Computed values

Compound & Space group & Case & Theory & Remark & Result \\
\hline
gold copper germanide Au$_2$Cu$_8$Ge & - & thin (100)-oriented layer, ~13 Å thick, indexed on the ordered crystal's axes & PBEsol & - & density of electronic states g(E) within roughly 0.2 eV on either side of the Fermi level 0.354 states/eV per atom \\
gold tin germanide Au$_3$Sn$_2$Ge$_2$ & C2/m, #12 & (001) slab, d$_{slab}$ = 12.5 Å & PET-OMat-S (machine-learned potential) & - & E$_{surf}$ 0.56 J m-2 \\
In$_3$Ga$_3$PAs$_5$ & Pm, #6 & neutral antisite In on the Ga sublattice ($\mathrm{In_{Ga}}$) (site 2 of 3), 24-atom simulation cell & M06-HF & - & calculated widest DOS gap near the Fermi level E$_F$ 5.378 eV; calculated ε(lowest unoccupied) − ε(highest occupied) 5.378 eV \\
Mg5PdCu4 & P4/mmm & (110) surface, 8.8 Å film & r²SCAN+SOC & - & density of electronic states g(E) within roughly 0.2 eV on either side of the Fermi level 0.369 states/eV per atom \\
intermetallic AuAg$_2$In & P$\bar{3}$m1, #164 & neutral antisite In on the Au sublattice ($\mathrm{In_{Au}}$), 36-atom supercell, referenced to the pure elements & PBEsol & doubtful & E$_{form}$ -0.29 eV \\
intermetallic NbRh$_2$Pd & P4/mmm, #123 & Zn incorporated on the Pd sublattice ($\mathrm{Zn_{Pd}}$), substituted fraction x = 1/8 & r2SCAN & - & ΔE$_{sub}$ -0.25 eV \\
intermetallic Fe$_2$PtPd & P4/mmm, #123 & - & PET-OMat-S (machine-learned potential) & - & C44 167.4 GPa; ν$_H$ 0.108; v$_L$ (polycrystal) 4.696 km/s; aggregate shear-wave velocity V$_S$ 3.112 km/s; elastic Debye temperature θ$_D$ 430.7 K \\
gadolinium platinum phosphide GdPtP & P$\bar{6}$m2, #187 & - & HSE06 & - & density of electronic states g(E) within roughly 0.2 eV on either side of the Fermi level 0.228 states/eV per atom; spin polarization near the Fermi level 10.61 %; largest local magnetic moment (spin contribution) 7.132 μB \\
iron gallium boride Fe$_6$Ga$_2$B & P31m, #157 & Ge incorporated on the Ga sublattice ($\mathrm{Ge_{Ga}}$), substituted fraction x = 1/6 & HSE06 & - & density of electronic states g(E) within roughly 0.4 eV on either side of the Fermi level 0.313 states/eV per atom; spin polarization near the Fermi level -33.74 %; total magnetic moment per cell 47.8 μB; largest local magnetic moment (spin contribution) 2.983 μB \\
intermetallic RhSn$_2$ (101) & I4/mcm, #140 & d$_{slab}$ = 6.4 Å & PET-OMat-S (machine-learned potential) & - & E$_{surf}$ 0.82 J m-2 \\
ordered In$_{0.5}$Ga$_{0.5}$Al$_2$NP$_2$ & Cm, #8 & - & PBEsol+D3(BJ) & - & directional harmonic mean hole mass ⟨1/m$_h$*⟩⁻¹ 0.526 m₀ \\
Sc$_8$Ag$_4$LiMg$_2$Cu & Imm2, #44 & - & SOGGA11 & doubtful: it includes the strain energy of another functional's geometry & E$_f$ -0.17 eV atom⁻¹ \\
ruthenium oxide RuO$_2$ & C2/m, #12 & (100) slab, d$_{slab}$ = 6.9 Å & r2SCAN & - & mean nearest-neighbour distance 1.908 Å; separation of the film's two opposite outermost atomic planes 6.275 Å; shortest interatomic distance d$_{min}$ 1.891 Å \\
scandium rhenium oxide Sc$_6$ReO$_{12}$ & R$\bar{3}$, #148 & (10$\bar{1}$1) slab, d$_{slab}$ = 11.7 Å & HISS & - & ionization potential (IP) 6.77 eV \\
MnAu4Ag & P4/mmm & (101) surface, 9.4 Å film & HSEsol & not the ground state & calculated electronic band gap 0.00 eV \\
intermetallic SrAuIn (100) & Pnma, #62 & d$_{slab}$ = 11.5 Å & HSE06 & - & density of electronic states g(E) within roughly 0.2 eV on either side of the Fermi level 0.529 states/eV per atom \\